crystal & symmetry & theory & remark & formation energy per atom [eV/atom] \\
\hline
SnSi3 & Imm2 & r2SCAN & - & 0.1 \\
LaOs2Al2B & P4/mmm & PBEsol & - & -0.5 \\
ZrAgGa & Amm2 & PBEsol & - & -0.4 \\
Sc2SbTe & P-6m2 & LDA & - & -1.2 \\
ZnV2O6 & C2 & HSE06 & doubtful: it includes the strain energy of another functional's geometry & -2.2 \\
TaMnTe4 & P2/m & LDA & doubtful: it includes the strain energy of another functional's geometry & -0.1 \\
Sc3Ru2Al & P4/mmm & SG4 & - & -0.5 \\
BaRhIrAl2 & I-4m2 & r2SCAN+rVV10+SOC & - & -0.7 \\